{"formula": "Rh", "sg": "Fm-3m", "case": "step along [001] on the (110) surface, unreconstructed, one layer high, from the vicinal (650) surface with terraces 14.7 Å wide", "xc": "RPBE on rescaled PBEsol geometries", "remark": "rough, as it depends on the slab's thickness; such dipoles came out smaller than the few measured ones", "step dipole moment per period (positive if it lowers the work function) [D]": 0.009}
{"formula": "titanium nitride TiN", "sg": "Fm-3m, no. 225", "case": "open step along [11-2] on the N-terminated (111) surface, most stable PBEsol step-edge termination at mid-range chemical potentials (least coordinated atom: N, CN 3), N-deficient by 1 per step repeat unit referenced to crystal plus terraces, without reconstruction, 1 layer high, derived from the (243) vicinal face with 8.9 Å terraces", "xc": "DFT (PBEsol)", "remark": "such dipoles came out smaller than the few measured ones", "step dipole moment per period (positive if it lowers the work function) [D]": 2.465}